Computed values

crystal  case  functional  in-plane ⟨Y2D⟩ [N/m]
InGaTe2  sheet  PET-MAD-S 1.6 (machine-learned potential)  48.88
MoSe2  sheet  GGA-PBEsol  113.5
BN  2D sheet  GGA-PBE  275.3
BAs  2D sheet  PET-OMat-S+D3(BJ) (machine-learned potential)  114.2
WS2  sheet  PET-OMAD-S (machine-learned potential)  134.2
MoSSe  2D sheet  GGA-PBEsol  120.9
InSe  2D sheet  SevenNet-0 (machine-learned potential)  33.42
Si  2D sheet  PET-OMat-S (machine-learned potential)  66.30